Calculated properties

| Crystal | Space group | System | Method | Remark | Result |
|---|---|---|---|---|---|
| NiHfAs2 (001) | #62 | 6.5 Å film | optB88-vdW | - | theoretical band gap 0.00 eV |
| La2Ag2Al3 | #12 | Pb_Al center (5-fold site), 1 in 12 | DFT-PBEsol | - | substitution energy 0.26 eV |
| PdSiS2Se | #12 | Bi_Se center, 1 in 6 | DFT-r2SCAN | - | net spin moment of the cell 1 μB; largest spin moment on one atom 0.192 μB |
| famatinite-type Cu3AsSe4 | - | Cl_Se center, 1 in 16 | DFT-r2SCAN | - | substitution energy -0.79 eV |
| phi-AgIn2 | I4/mcm | Ta substituting for In, 1 in 16 | r²SCAN+SOC | - | density of states within about 0.4 eV of the Fermi level 0.433 states/eV per atom |
| Ge7Si5C2 | R3m | P substituting for Ge (site 7 of 7), 14.3% P | HISS | - | density of states within about 0.4 eV of the Fermi level 0.088 states/eV per atom |
| Sn4GeS5Se5 | Cm | sheet, 1 layer | HSE06+D3 | - | theoretical smallest direct gap 1.519 eV |
| K2HgTe2 | #72 | Bi_Te center, 1 in 12 | SevenNet-0 (machine-learned potential) | - | substitution energy 1.32 eV |
| La2Sc2Bi2P (100) | #139 | 7.3 Å film | DFT-HSE06 | doubtful: it includes the strain energy of another functional's geometry | surface energy 0.82 J/m² |
| AlB2-type TaB2 | - | vanadium substituting for tantalum, 1 in 8 | PET-OMat-S (machine-learned potential) | - | substitution energy -0.24 eV |
| chalcopyrite CuBSe2 | I-42d | (110) surface, 5.6 Å film | TASK | - | electron affinity 3.84 eV |
| Nb2Ni2GeSi (010) | #26 | 14.2 Å film | DFT-HSE06 | - | density of states within about 0.2 eV of the Fermi level 0.532 states/eV per atom |
| ordered TiIn0.5Ga0.5 | #123 | neutral V_Ti center, 32-atom cell | HISS | - | density of states within about 0.4 eV of the Fermi level 0.417 states/eV per atom |
| BaIn2O4 | #141 | N_O center, 1 in 16 | WC | - | net spin moment of the cell 1 μB; largest spin moment on one atom 0.758 μB |
| NiSi | Pmmn | - | r²SCAN+rVV10 | - | density of states within about 0.4 eV of the Fermi level 0.260 states/eV per atom |
| Fe3Co4 | I4/mmm | - | EAM (force field) | - | bulk modulus 191 GPa |
| Pb2CdSSe2 | #107 | neutral V_S center, 30-atom cell, from the pure elements | DFT-HSE06 | doubtful: it includes the strain energy of another functional's geometry | defect formation energy 2.20 eV |
| MnFe3Co | - | slab cut parallel to the (010) plane, about 8 Å thick (on the ordered crystal's own axes), with Pt for the outermost Mn | DFT-r2SCAN | - | work function 4.96 eV |
| TlAlPo2 | #140 | - | DFT-PBEsol | - | bulk modulus 28 GPa |
| Ca4Mg | #87 | - | MEAM (force field) | without LO-TO splitting | top optical phonon 174 cm⁻¹ |
| TiNb4C4 | #87 | - | DFT (LDA) | - | theoretical band gap 0.00 eV |
| PdCu2Al | F-43m | - | DFT-PBEsol | - | volume 12.9 Å³ per atom |
| Sc3NiZn2 (010) | #65 | 13.7 Å film | DFT (LDA) | doubtful: it includes the strain energy of another functional's geometry | surface energy 1.58 J/m² |
| CsTiTe2 | C2/c | - | DFT-HSE06 | - | net moment 0.25 μB per atom |